DFT results

Calculations on a defect pair of a substitutional carbon impurity at the oxygen site and a substitutional carbon impurity at the oxygen site in baddeleyite-type HfO₂ (lowest-energy configuration for each charge state) with DD-r2SCAN (remark: its two charges lie on unlike sites or axes; not checked against measurements) yield a (0/1+) thermodynamic transition level above the valence band edge of 4.25 eV, a linear pressure coefficient of ε(+1/0) − E_VBM of 41 meV/GPa and a pressure coefficient of the depth of the (+1/0) charge transition level below the conduction band edge of -33 meV/GPa.
Calculations on Hf on Al's site in theta-Al2O3 (C2/m) (in its lowest form at each charge) with DD-r2SCAN (remark: not checked against measurements) yield a (1-/0) thermodynamic transition level above the valence band edge of 7.24 eV, a linear pressure coefficient of ε(0/-1) − E_VBM of 5 meV/GPa and a pressure coefficient of the depth of the (0/-1) charge transition level below the conduction band edge of 40 meV/GPa.